Simulation summary

reaction Pt(PF3)* → Pt* + PF3* on Si-terminated PtSi(011) (axes b < a < c) precovered with 12.7 Pt per nm², 1.58 nm² surface supercell by harmonic transition-state theory on RPBE//rev-vdW-DF2 (remark: the surface itself rearranges; the layer rearranges into a lower form than its reference; an adsorbed state may be short-lived; the layer has a lower arrangement that the search missed; the barrier may be far too high, as the path may not begin at the reactant's lowest pose; counts from the reactant's rearranged layer; the top may be too high, as its layer is in a higher form than the reactant's; the layer is metastable; only an estimate, as no saddle converged) => log10 of the forward rate constant in s⁻¹ (200 °C) 5.6, log10 of the forward rate constant in s⁻¹ (300 °C) 6.7, log10 of the forward rate constant in s⁻¹ (400 °C) 7.5